First-principles data

DFT-PBEsol predicts that hexagonal ordered BaZnSi₀.₅Ge₀.₅ (P-6m2) (on the lattice of Ba2Zn2SiSn) has a lowest ω_opt(Γ) (< 0 if imaginary) of 59.45 1/cm.
PBEsol+D3(BJ) predicts that tetragonal ordered MgSe₀.₂Te₀.₈ (I-4m2) has a lowest ω_opt(Γ) (< 0 if imaginary) of 31.42 1/cm.
DFT-PBEsol gives TlCu3S2 (C2/m) a maximum zone-centre phonon frequency ω_max of the modelled cell of 331.9 1/cm.
MACE-MPA-0 (machine-learned potential) predicts that monoclinic ordered Mg₀.₇₅Zn₀.₂₅S₀.₅Te₀.₅ (C2) has a mean atomic volume of 27.4 Å³/atom.
DFT-PBEsol predicts that tetragonal AlP (P4₂/mnm) (-1.5% biaxial strain in the (100) plane) has a mean atomic volume of 21.2 Å³/atom.
DFT-r2SCAN predicts that orthorhombic MgS₂ (Pnnm) (remark: without LO-TO splitting) has an ω_max(Γ) of 507 1/cm.
DFT-PBEsol predicts that tetragonal ordered K₀.₅Cs₀.₅AlSi (P4mm) has a mean atomic volume of 27.1 Å³/atom.
DFT-r2SCAN gives rhombohedral CuLi₄Br₅ (R3m) a CBM effective mass of 0.38 mₑ.
DFT-r2SCAN gives rhombohedral YInSc₆N₈ (R3m) a mean atomic volume of 11.9 Å³/atom.
SOGGA gives hexagonal NiZrSi (P6₃mc) a mean atomic volume of 14.8 Å³/atom.
DFT-HSE06 predicts that TaNiGa (F-43m) (+2% biaxial strain in the (001) plane) (remark: without LO-TO splitting) has an ω_max(Γ) of 264 1/cm.
DFT-PBEsol predicts that monoclinic Sc₂SiGeO₇ (Cm) (-2.25% biaxial strain in the (001) plane) has a mean atomic volume of 11.6 Å³/atom.
DFT-PBEsol gives tetragonal IrCo₃La₄Ge₄ (I-42m) a D(E) averaged from about 0.4 eV below to about 0.4 eV above EF of 0.741 states/eV per atom, a spin polarization near EF of 10.31 %, a G_Hill of 34.19 GPa, a VRH Young's modulus of 87.98 GPa, a maximum zone-centre phonon frequency ω_max of the modelled cell of 251.8 1/cm and a maximum spin magnetic moment on a single atom of 0.604 μ_B.
DFT-HSE06 predicts that half-Heusler PtHfGe (F-43m) has a CBM effective mass of 0.85 mₑ.
DFT (LDA) gives cubic PbSnPd₆ (Fm-3m) a D(E) averaged from about 0.4 eV below to about 0.4 eV above EF of 0.414 states/eV per atom.
PET-OMat-S (machine-learned potential) predicts that cubic PdPtCa₂ (Fm-3m) has a heat of formation of -0.77 eV per atom.